Calculated properties

r²SCAN+D3(BJ)-ATM predicts that tetragonal CaAuHg$_{3}$ (I4mm) has a V/N of 24.4 Å^3/atom.

PET-OMat-S (machine-learned potential) predicts that tetragonal AgCuZnPbSe$_{4}$ (I-4) has a V/N of 26.3 Å^3/atom.

PBEsol gives orthorhombic Ga$_{3}$In$_{2}$P$_{4}$Sb (Imm2) a V/N of 23.7 Å^3/atom.

PBEsol predicts that orthorhombic V$_{3}$CrW$_{2}$ (Amm2) has a V/N of 13.5 Å^3/atom.